| Compound | System | Theory | Remark | Result |
|---|---|---|---|---|
| wurtzite CoO(0001) with 5.7 bridging OH per nm² (a model of cobalt's native oxide) | reaction O-H* + MoO2Cl2 → O-MoO2Cl* + HCl at a full inhibitor layer of 3-hexyne (bound by hexyne + H* → C6H11*; 2.8 per nm²), 1.40 nm² cell | r2SCAN+rVV10 | an unconfirmed saddle | qB(reacting O, TS) from Bader charge analysis -1.21 e; qB(reacting H, TS) from Bader charge analysis 0.54 e; qB(reacting Mo, TS) from Bader charge analysis 2.45 e; qB(reacting Cl, TS) from Bader charge analysis -0.60 e |
| Mo(110)-(2×1)-O (0.5 ML, threefold hollow sites) | reaction C4H9S* → C4H8 + S* + H* at a full inhibitor layer of butanethiol (bound by BuSH → C4H9S* + ½ H2; 5.0 per nm²), A = 1.82 nm² per cell | r2SCAN+rVV10 | - | qB(reacting O, TS) from Bader charge analysis -1.11 e; qB(reacting S, TS) from Bader charge analysis -0.71 e; qB(reacting H, TS) from Bader charge analysis 0.39 e |
| amorphous SiO₂ with 4.1×10¹⁴ OH/cm² | reaction O-H* + HfCp(NMe2)3 → O-Hf(C5H5)(NMe2)2* + HNMe2 (HfCp(NMe2)3 = (cyclopentadienyl)tris(dimethylamido)hafnium) at a full inhibitor layer of CF3COOH (bound by CF3COOH + OH* → C2O2F3* + H2O; 3.4 per nm²), less one molecule per cell,, A = 1.45 nm² per cell | r2SCAN+rVV10 | one patch of a glass that a learned potential made; the slab has a lower form | qB(reacting O, TS) from Bader charge analysis -1.53 e; qB(reacting H, TS) from Bader charge analysis 0.58 e; qB(reacting Hf, TS) from Bader charge analysis 2.34 e; qB(reacting N, TS) from Bader charge analysis -1.23 e |
| amorphous HfO₂ with 6.7×10¹⁴ OH/cm² | reaction [C3H7O]* + Hf(NMe2)4 → NMe2* + [C3H7O]Hf(NMe2)3 (Hf(NMe2)4 = tetrakis(dimethylamido)hafnium) at a full inhibitor layer of isopropanol (bound by iPrOH + OH* → C3H7O* + H2O; 5.0 per nm²), less one molecule per cell,, A = 1.19 nm² per cell | r2SCAN+rVV10 | an unconfirmed saddle; one patch of a glass that a learned potential made | qB(reacting O, TS) from Bader charge analysis -1.24 e; qB(reacting N, TS) from Bader charge analysis -1.25 e |
| clean amorphous Al₂O₃ | reaction Ru(tmm)(CO)3 → Ru(tmm)(CO)2* + CO (Ru(tmm)(CO)3 = tricarbonyl(trimethylenemethane)ruthenium) at a full inhibitor layer of aniline (bound by aniline → C6H6N* + H*; 2.7 per nm²), less one molecule per cell,, A = 1.11 nm² per cell | r2SCAN+rVV10 | an unconfirmed saddle; one patch of a glass that a learned potential made | qB(reacting O, TS) from Bader charge analysis -1.65 e; qB(reacting Ru, TS) from Bader charge analysis 0.87 e; qB(reacting C, TS) from Bader charge analysis 1.17 e |
| a-MoO₃ with 4.1 OH/nm² (Mo native oxide model) | reaction Ru(tmm)(CO)3 → Ru(tmm)(CO)2* + CO (Ru(tmm)(CO)3 = tricarbonyl(trimethylenemethane)ruthenium) at a full inhibitor layer of pyridine (bound by pyridine → C5H4N* + H*; 2.0 per nm²), A = 1.46 nm² per cell | r2SCAN+rVV10 | its electronic state is in doubt; one patch of a glass that a learned potential made | qB(reacting O, TS) from Bader charge analysis -1.23 e; qB(reacting Ru, TS) from Bader charge analysis 0.86 e; qB(reacting C, TS) from Bader charge analysis 1.11 e |
| bare TiN(100) slab | reaction [CH3O3S]* + Mo(CO)6 → [CH3O3S]Mo(CO)5* + CO at a full inhibitor layer of methanesulfonic acid (bound by MeSO3H → CH3SO3* + ½ H2; 5.6 per nm²), A = 1.78 nm² per cell | r2SCAN+rVV10 | - | qB(reacting O, TS) from Bader charge analysis -1.40 e; qB(reacting Mo, TS) from Bader charge analysis 1.41 e; qB(reacting C, TS) from Bader charge analysis 1.18 e |
| bare Co(0001) slab | reaction C6H9* + H2O → hexyne + OH* at a full inhibitor layer of 3-hexyne (bound by hexyne → C6H9* + ½ H2; 3.4 per nm²), A = 1.47 nm² per cell | r2SCAN+rVV10 | - | qB(reacting O, TS) from Bader charge analysis -1.15 e; qB(reacting H, TS) from Bader charge analysis 0.44 e |
| amorphous WO3 with 4.1 OH per nm² (a model of tungsten's native oxide) | reaction Mo(MeCp)(CO)2(NO) → Mo(MeCp)(CO)(NO)* + CO (Mo(MeCp)(CO)2(NO) = dicarbonyl(methylcyclopentadienyl)(nitrosyl)molybdenum), 1.46 nm² cell | r2SCAN+rVV10 | one patch of a glass that a learned potential made | qB(reacting O, TS) from Bader charge analysis -1.03 e; qB(reacting Mo, TS) from Bader charge analysis 1.69 e; qB(reacting C, TS) from Bader charge analysis 1.07 e |